First-principles data

According to r²SCAN, tetragonal Y₂NiIrB₂N₂ (space group P4̄m2, no. 115) has a volume-normalised absorption cross-section of a small spherical particle in water over 400–700 nm of 19 μm²/μm³ and a volume-normalised absorption cross-section of a small spherical particle in water over 700–1350 nm of 10 μm²/μm³. According to r²SCAN, orthorhombic LaRuIn₄ (space group Pmma, no. 51) has an interband ε2 at 3 eV of 17 and an interband ε2 at 5 eV of 9.5. According to r2SCAN+rVV10, orthorhombic HgCd₂Te₂Se (space group Cmc2₁, no. 36) has a mean net atomic charge of Hg from Bader analysis of 0.32 e, a mean net atomic charge of Cd from Bader analysis of 0.66 e, a mean net atomic charge of Te from Bader analysis of -0.50 e and a mean net atomic charge of Se from Bader analysis of -0.63 e. At the r²SCAN level, orthorhombic NdPdSn (space group Pnma, no. 62) shows an interband ε2 at 3 eV of 10 and an interband ε2 at 5 eV of 7.4. According to r2SCAN+rVV10, PdIrSe6 (space group P-1) has an elastic modulus c45 of 0.0 GPa, an elastic modulus c46 of -6.7 GPa and an elastic modulus c56 of 0.1 GPa. At the r²SCAN level, tetragonal Sr₂Au₄Ga₃Sb (space group P4̄m2, no. 115) shows a mean Bader atomic volume of strontium of 19.3 Å3, a mean Bader atomic volume of gold of 27.2 Å3, a mean Bader atomic volume of gallium of 17.3 Å3 and a mean Bader atomic volume of antimony of 26.1 Å3. At the r²SCAN level, Ba3Zn3In8 (space group Immm) shows a mean net atomic charge of Ba from Bader analysis of 1.17 e, a mean net atomic charge of Zn from Bader analysis of -0.21 e and a mean net atomic charge of In from Bader analysis of -0.36 e. At the r2SCAN+rVV10 level, rhombohedral In₂BiTe (space group R3̄m, no. 166) shows a mean atomic volume of 30 Å^3/atom.